Computed values

Ac2GeCl2 [P-3m1, no. 164], T = 600 K by r2SCAN+rVV10 -> median mean free path of heat carriers 20 nm, median group velocity of heat-carrying phonons 1.9 km/s, thermal-conductivity-weighted median phonon lifetime 9.4 ps
Ag2BeSnSe4 [I-42m], at 300 K by r2SCAN+rVV10 -> median mean free path of heat carriers 6.1 nm, median group velocity of heat-carrying phonons 1.6 km/s, thermal-conductivity-weighted median phonon lifetime 3.5 ps